At the DFT (r2SCAN) level, TiAl (P4/mmm, tetragonal) (L1_0 structure, deformed only along the normal to (100), lattice in the plane held) (remark: run without spin, though a magnetic state lies lower at the highest stress; past the first instability in r2SCAN) shows a d(Ti–Ti) (most elongated Ti–Ti bond, tensile strain ε = 21%) of 3.120 angstrom, a d(Ti–Ti) (most elongated Ti–Ti bond, tensile strain ε = 24%) of 3.166 angstrom, a d(Ti–Ti) (most elongated Ti–Ti bond, tensile strain ε = 27%) of 3.213 angstrom, a d(Ti–Ti) (most elongated Ti–Ti bond, tensile strain ε = 30%) of 3.260 angstrom and a d(Ti–Ti) (most elongated Ti–Ti bond, tensile strain ε = 33%) of 3.307 angstrom.